| formula | space group | case | functional | remark | result |
|---|---|---|---|---|---|
| orthorhombic BaSrNiPtPb6 | Amm2 | - | DFT-LDA | doubtful: it includes the strain energy of another functional's geometry | ΔE_mix vs. Amm2 BaSrPt2Pb6 and Amm2 BaSrNi2Pb6 -0.048 meV/atom |
| monoclinic Cs2PbSnGeTe4 | Cm | - | SevenNet-l3i5 (machine-learned potential) | - | bulk modulus K 16 GPa |
| orthorhombic V5Au | Cmmm | - | DFT (PBEsol) | - | near-Fermi-level density of states (DOS, window half-width ≈ 0.4 eV) 1.020 states/eV per atom |
| Sn3Ge2Si | I-4m2 | (100) surface, 4.3 Å film, hydrogen-capped | HSE06 hybrid DFT | - | computed direct band gap 2.281 eV |
| tetragonal YZrGe | P4/nmm | (100) facet, film thickness 8.3 Å | DFT (PBEsol) | - | work function 3.41 eV |
| Zn7Al | P-6m2 | neutral Al vacancy, 48-atom cell, Zn-rich | HSE06 hybrid DFT | doubtful: it includes the strain energy of another functional's geometry | E_f 0.43 eV |
| tetragonal KAg2VO4 | I-42m | (100) facet, film thickness 14.5 Å | r2SCAN meta-GGA | - | valence band maximum below the vacuum level 5.40 eV |
| tetragonal MgScZr | P4/nmm | (100) facet, film thickness 8.0 Å | r2SCAN meta-GGA | - | ⟨dNN⟩ 3.072 angstrom; slab thickness d between the centres of the outermost atoms 6.546 angstrom; shortest nearest-neighbor distance 2.922 angstrom |
| cubic CaZnSn | F-43m | (110) facet, film thickness 11.7 Å | r2SCAN meta-GGA | - | near-Fermi-level density of states (DOS, window half-width ≈ 0.2 eV) 0.139 states/eV per atom |
| monoclinic Sr5N2S2 | C2/m | (010) facet, film thickness 4.9 Å | DFT (PBEsol) | - | computed electronic band gap 0.86 eV |
| monoclinic CdSbP | C2 | (100) facet, film thickness 8.8 Å | HISS | - | computed direct band gap 1.349 eV |
| rhombohedral BeZn3S2Se2 | R3m | - | SevenNet-0 (machine-learned potential) | - | bulk modulus K 68 GPa |
| orthorhombic YSc2In3N6 | Pmm2 | substitutional Zn impurity at the In site (ZnIn) (site 1 of 3), 1 out of 6 | optB88-vdW | - | computed largest Eg near the Fermi energy 1.278 eV; computed energy gap between occupied and unoccupied states 0.000 eV |
| cubic Li2CdGe | Fm-3m | - | r2SCAN meta-GGA | - | a-axis lattice constant 6.379 angstrom |
| rhombohedral Mg4Ag3Sn | R-3m | (11-20) facet, film thickness 4.7 Å | HSEsol | - | computed electronic band gap 0.00 eV |
| cubic Hf3Zn3N | Fd-3m | substitutional B impurity at the N site (BN), 1 out of 4 | r2SCAN meta-GGA | - | a-axis lattice constant 12.00 angstrom; average nearest-neighbor distance at the 6-coordinate dopant site 2.291 angstrom; change in cell volume per atom 1.449 % |
| tetragonal Mg2Cd3ZnTe6 | P-4m2 | neutral antisite Cd on the Mg sublattice (CdMg), 24-atom cell, μi = μi(pure element) | r2SCAN meta-GGA | - | E_f 0.99 eV |
| triclinic KAgCdSe2 | P-1 | substitutional S impurity at the Se site (SSe), 1 out of 12 | ωB97X | - | computed largest Eg near the Fermi energy 6.962 eV; computed energy gap between occupied and unoccupied states 6.962 eV |
| ScZrRuCo | F-43m | (110) surface, 6.7 Å film | HSE06 hybrid DFT | doubtful | near-Fermi-level density of states (DOS, window half-width ≈ 0.2 eV) 0.637 states/eV per atom |
| rhombohedral K2MgC2O6 | R-3m | substitutional Ag impurity at the Mg site (AgMg), 1 out of 4 | HSE06 hybrid DFT | - | computed largest Eg near the Fermi energy 5.147 eV; computed energy gap between occupied and unoccupied states 0.503 eV; total spin moment per cell 1 μ_B; maximum atom-resolved spin moment 0.511 μ_B |
| cubic tungsten dioxide | Fm-3m | - | vdW-DF3-opt2 | - | near-Fermi-level density of states (DOS, window half-width ≈ 0.2 eV) 1.474 states/eV per atom; ⟨vF⟩ 2.021 10⁵ m/s |
| triclinic ScNi2Zn10 | P-1 | substitutional Ag impurity at the Ni site (AgNi), 1 out of 4 | r2SCAN meta-GGA | - | substitution energy E_sub 0.91 eV |
| trigonal SrBeAsH | P3m1 | (11-20) facet, film thickness 5.9 Å | MS-B86bl | - | valence band maximum below the vacuum level 3.97 eV |
| CrIrCo2 | Cmcm | (001) surface, 4.0 Å film | HSE03 | doubtful | work function 4.67 eV |
| monoclinic RbCl2F | Cm | (010) facet, film thickness 4.6 Å | DFT (PBEsol) | - | valence band maximum below the vacuum level 6.65 eV |
| orthorhombic Na3PuO4 | Fmmm | neutral Ar in an interstitial position (Ar_i), supercell of 32 atoms | DFT (PBEsol) | - | total spin moment per cell 12 μ_B; maximum atom-resolved spin moment 2.668 μ_B |
| triclinic ordered Si0.25Ge0.75S2 | P1 | - | PET-MAD-S 1.6+D3(BJ) (machine-learned potential) | - | bulk modulus K 17 GPa |
| triclinic RbAuS2O8 | P-1 | neutral H in an interstitial position (H_i), supercell of 36 atoms | DFT-LDA | - | total spin moment per cell 1 μ_B; maximum atom-resolved spin moment 0.482 μ_B |
| trigonal HfSeTe | P-3m1 | two-dimensional (2D) nanosheet, N = 3 layers | vdW-DF2 | doubtful | work function 4.97 eV |
| orthorhombic BaAg2HfSe4 | I222 | (001) facet, film thickness 8.5 Å | DFT (PBEsol) | - | computed electronic band gap 1.48 eV |
| monoclinic MgPd3P | P21/m | (010) facet, film thickness 7.8 Å | vdW-DF-C09 | - | work function 4.44 eV |
| tetragonal Ti4MnCu | P4/mmm | neutral vacancy on the Ti sublattice (VTi) (13-fold site), 24-atom cell, μi = μi(pure element) | DFT (PBEsol) | - | E_f 3.64 eV |